Simulation summary

r2SCAN predicts that K2Pt(NO2)4Br2 (P21/c) has a magnitude of the Br quadrupole coupling constant of 446 MHz and a highest-frequency Br NQR line of 223 MHz. r2SCAN predicts that Mn2PdAu5 (Pbam) has a magnitude of the Pd quadrupole coupling constant of 54.0 MHz and a highest-frequency Pd NQR line of 16.2 MHz.